{"compound": "model SiOCH: methylated a-SiO₂, 2.8 Si-CH₃ nm⁻², 1.4 OH nm⁻²", "system": "inhibitor layer of tris(dimethylamino)(methyl)silane (bound by SiMe(NMe2)3 + H* → SiC5H15N2* + C2H7N), 1.45 nm² cell", "method": "rev-vdW-DF2//r2SCAN+rVV10", "remark": "r2SCAN+rVV10 missed its lab check on layers' densities and losses; another form might fill its gaps; one patch of a glass that a learned potential made; the slab may have a lower form", "saturation packing density, limited by available sites or by a loss of over 0.5 eV in energy gain relative to the first molecule [molecules per nm²]": 0.7}